{"formula": "monoclinic ordered WSe1.5Te0.5", "sg": "P21/m", "xc": "LDA", "average electron effective mass [m_0]": 0.48}
{"formula": "MgCdCr4Se8", "sg": "F-43m", "xc": "LDA", "average electron effective mass [m_0]": 0.20}
{"formula": "LaSiGeNbO8", "sg": "I-4m2", "xc": "PBEsol", "remark": "doubtful", "average electron effective mass [m_0]": 5.93}
{"formula": "orthorhombic Ga2AlAsSb2", "sg": "Imm2", "xc": "r2SCAN", "average electron effective mass [m_0]": 0.05}